NaAgCdSnS4 (I-4); BLYP; energy of formation -0.64 eV per atom
Ni2Cu2Sn (I4mm); LDA; energy of formation 0.05 eV per atom
Nb2Ag (I4/mcm); PBEsol; energy of formation 0.43 eV per atom
Li2BeSnSe4 (I-4); TM; energy of formation -0.85 eV per atom